First-principles data

## ZrGe (Cmcm), -1.5% biaxial strain in the (001) plane
HSE12 results
calculated E_gap: 0.00 eV
measured: unstrained ZrGe (Pnma): band gap = 0 eV (metallic, no gap)